Formula; Space group; Theory; Theoretical band gap [eV]
Cs2Sr2STe2; C2/m; DFT (PBEsol); 2.38
SrGaTaO5; C2/c; DD-RSH-CAM; 6.55